Calculated properties

r²SCAN predicts that CrTiSe3 (P21/m, no. 11) has a worst-axis ρ0λ of 263 ×10⁻¹⁶ Ω m² and a degree of transport spin polarisation of 100 %.
r2SCAN+rVV10 predicts that HgSbP (P3m1, no. 156) has a worst-axis ρ0λ of 19.2 ×10⁻¹⁶ Ω m².
r²SCAN gives Ni8CuB2 (C2/m, no. 12) a worst-axis ρ0λ of 12.5 ×10⁻¹⁶ Ω m² and a degree of transport spin polarisation of 25 %.
r²SCAN gives CoIn6Sn2 (P-62m, no. 189) a worst-axis ρ0λ of 24.3 ×10⁻¹⁶ Ω m².
r²SCAN predicts that Sc2Rh3Ir3 (Pmmm, no. 47) has a worst-axis ρ0λ of 8.84 ×10⁻¹⁶ Ω m².
r²SCAN predicts that Yb2YSbO6 (P21/c, no. 14) has a worst-axis ρ0λ of 423 ×10⁻¹⁶ Ω m².
r²SCAN gives Mg5NbRh6 (Cmmm, no. 65) a worst-axis ρ0λ of 14.7 ×10⁻¹⁶ Ω m².
r²SCAN predicts that Ta2WMo3 (Cmmm, no. 65) has a worst-axis ρ0λ of 8.96 ×10⁻¹⁶ Ω m².
r²SCAN gives NbRu4Ga3 (Pmmm, no. 47) a worst-axis ρ0λ of 18.6 ×10⁻¹⁶ Ω m².
r²SCAN gives Ti2MoAl3 (Cmmm, no. 65) a worst-axis ρ0λ of 15.7 ×10⁻¹⁶ Ω m² and a degree of transport spin polarisation of 5 %.
r²SCAN gives Ti4Al2CO (P-3m1, no. 164) a worst-axis ρ0λ of 87.8 ×10⁻¹⁶ Ω m².
r²SCAN predicts that BaMgIn2Ga (I-4m2, no. 119) has a worst-axis ρ0λ of 39.6 ×10⁻¹⁶ Ω m².
r²SCAN gives Ba2Pt6ZnP (R-3m) a worst-axis ρ0λ of 66.8 ×10⁻¹⁶ Ω m².
r²SCAN gives La2YMg6 (P6/mmm, no. 191) a worst-axis ρ0λ of 26.1 ×10⁻¹⁶ Ω m².
r²SCAN gives MgRuB (Cmcm, no. 63) a worst-axis ρ0λ of 15.0 ×10⁻¹⁶ Ω m².
r²SCAN predicts that VRh5Pt6 (Immm, no. 71) has a worst-axis ρ0λ of 9.56 ×10⁻¹⁶ Ω m² and a degree of transport spin polarisation of -6 %.